Calculated properties

DFT-r2SCAN run on GaAuHf (P-6m2) finished: volume = 18.1 Å³ per atom